Computed values

CdI2-type silicon disulfide, silicon-site vanadium, 1/9 substitution; r2SCAN+D3(BJ); lattice constant a: 3.291 Å; lattice constant c: 5.809 Å; mean distance from the doped site to its 6 nearest neighbours: 2.365 Å; change in volume per atom: 0.297 %
Cu2UP2O10 in C2/m, monoclinic, oxygen-site selenium (Se_O) (site 4 of 4), 1/20 substitution; PBEsol; lattice constant a: 14.31 Å; lattice constant b: 5.859 Å; lattice constant c: 5.041 Å; mean distance from the doped site to its nearest neighbour: 2.145 Å; change in volume per atom: 3.456 %